Calculated properties

At the GGA-PBE level, Ba2 O6 Pb1 Zr1 [P4/mmm, #123] (+1% biaxial strain parallel to (110)) shows a cell volume per atom of 16 Å3/atom. At the PET-OMAD-S (machine-learned potential) level, ordered Sn0.5Ge0.5Si2N4 [Pm, #6] (ε_[100] = -1.2%, uniaxial) shows a strain energy of 0.935 meV atom⁻¹ and a uniaxial tensile stress (negative in compression) of -2.101 GPa. According to WC, Ta2 W1 [Fmmm, #69] has a DOS within ~0.2 eV of EF of 0.923 states/eV per atom and an average vF of 5.624 10⁵ m/s. According to GGA-PBEsol, ferroelectric lithium tantalate (ε_[0001] = +1.6%, uniaxial) has a calculated E_gap of 3.8 eV. When unstrained LiTaO3 (R3c) is measured, the band gap is 4.7 eV. At the PET-OMat-S+D3(BJ) (machine-learned potential) level, lanthanum arsenate [I41/amd, #141] (at 8 GPa) shows a cell volume per atom of 14 Å3/atom. According to PET-OMat-S (machine-learned potential), Au3 Se2 [P-421m, #113] (remark: without LO-TO splitting) has a maximum zone-center phonon frequency (no LO-TO splitting) of 168 cm^-1. According to WC, Au1 Pt3 [Pm-3m, #221] has a heat of formation of 0.1 eV per atom. According to GGA-PBE, IrNi3Si4 [Pm] (+2% biaxial strain in the (100) plane) has a largest Ir–ligand distance in the first coordination shell of 2.894 Å and a relative change in the (100) interplanar spacing of -1.735 %. At the PET-OMat-S+D3(BJ) (machine-learned potential) level, As2 Cl12 Cs4 Mn1 [R-3m, #166] shows a B0 of 17 GPa. At the GGA-PBEsol level, magnesium silicon arsenide [R-3m, #166] (+2% biaxial strain parallel to (0001)) shows a relative change in the (0001) interplanar spacing of -1.538 %. According to GGA-PBEsol, Hf1 N2 Ru1 [P4/mmm, #123] has a net magnetization of 0.1 μB per atom. According to RPBE, lead orthosilicate [I4/mmm, #139] has an electron effective mass m* of 0.34 m0. According to rSCAN, a sheet of As2 Ge1 Pb1 (remark: doubtful) has a VBM depth below vacuum of 4.2 eV. According to MACE-MPA-0 (machine-learned potential), ordered Ta0.2Nb0.8C [C2/m, #12] has a GH of 185.6 GPa, an isotropic Young's modulus in the Voigt–Reuss–Hill (VRH) scheme of 471.7 GPa, a Poisson's ratio (Voigt–Reuss–Hill average) of 0.271, a longitudinal wave velocity of the polycrystalline aggregate of 8.127 km s⁻¹, a polycrystalline transverse sound velocity of 4.557 km s⁻¹ and an elastic Debye temperature θD of 671.3 K. According to GGA-PBEsol, GeSiS4 [I-4] (+2% biaxial strain in the (001) plane) has an a of 5.654 Å, a c-axis length of 8.605 Å, a density of 2.764 g/cm³, a nearest-neighbor distance averaged over all atoms of 2.153 Å, a shortest Si–neighbor distance in the first coordination shell of 2.136 Å and a largest Si–ligand distance in the first coordination shell of 2.136 Å. At the HSE level, ordered Si0.5Sn0.5 [F-43m, #216] shows a calculated E_gap of 1.1 eV. At the LDA level, ordered Hf0.5Zr0.25Ti0.25O2 [P-4m2, #115] shows a lowest Γ-point phonon frequency excluding acoustic modes (imaginary reported as negative) of -124.4 cm^-1 and a mean electronic dielectric constant ε∞ of 4.855. According to rSCAN, Hf1 O6 Sn1 Sr2 [P4/mmm, #123] has a calculated E_gap of 3.5 eV. At the LDA level, As1 Ba1 Cd1 F1 [P4/nmm, #129] (ε_[001] = +3%, uniaxial) shows a calculated E_gap of 1.0 eV. According to r²SCAN, Li2 Pt1 [P6/mmm, #191] has an average vF of 8.779 10⁵ m/s, a GH of 30.52 GPa, an isotropic Young's modulus in the Voigt–Reuss–Hill (VRH) scheme of 79.85 GPa, an elastic stiffness constant C11 of 99.53 GPa, an elastic stiffness constant C12 of 35.67 GPa and an elastic stiffness constant C13 of 38.71 GPa. According to GGA-PBE, Ge1 Pb1 Sn2 [P3m1, #156] has a cell volume per atom of 35 Å3/atom. At the AM05 level, Ni1 Pt1 Si2 [Pmn21, #31] (ε_[010] = -1%, uniaxial) shows a DOS within ~0.2 eV of EF of 0.266 states/eV per atom. At the rigid-ion Morse (force field) level, Ge1 O4 Ti1 [P21/c, #14] (ε_[100] = -1.5%, uniaxial) shows a cell volume per atom of 10 Å3/atom. At the GGA-PBEsol level, Cr1 Hf1 N2 [P-6m2, #187] shows a heat of formation of -1.0 eV per atom.